DFT results

When YScAlInN$_{4}$ (Cm, monoclinic) is calculated with PBE, the calculated band gap E$_{g}$ is 1.5 eV.

When ordered Ta$_{0.25}$Nb$_{0.75}$As$_{0.5}$P$_{0.5}$ (Cm, monoclinic) (-0.8% [010] uniaxial strain) is calculated with mBJ, the calculated band gap E$_{g}$ is 0.0 eV.

We ran LDA on CoSi (Pm-3m) (on the lattice of OsSi) and found that its calculated band gap E$_{g}$ is 0.0 eV.

We ran PBE on K$_{3}$CrF$_{7}$ (P4/mbm, tetragonal) (+3% [100] uniaxial strain) (remark: doubtful: the gap is so narrow that the bands may be crossed or inverted) and found that its calculated band gap E$_{g}$ is 0.1 eV.

We ran GW (G0W0@PBE) on zincblende boron monophosphide ((111)-plane biaxial strain: -1.5%) and found that its calculated band gap E$_{g}$ is 1.8 eV. When unstrained BP (F-43m) is measured, the band gap is 2.0 eV (298 K).

We ran PBE on ordered Hf$_{0.25}$Ti$_{0.75}$O$_{2}$ (Immm, orthorhombic) (-1% [010] uniaxial strain) and found that its calculated band gap E$_{g}$ is 2.0 eV.

We ran PBE on ordered Si$_{0.5}$Ge$_{0.5}$ (P6$_{3}$mc, hexagonal) and found that its calculated band gap E$_{g}$ is 0.2 eV. Measurements on Si0.5Ge0.5 (alloy, amorphous) find an optical gap of 1.43 eV (film, hydrogenated a-Si,Ge:H, about 50 at.% Ge, magnetron sputtered, Tauc plot).

When Li$_{6}$AsO$_{5}$Cl (F$\bar{4}$3m, cubic) (biaxially strained by +2.25% in the (001) plane, cell otherwise fixed) is calculated with PBE, the calculated band gap E$_{g}$ is 3.7 eV.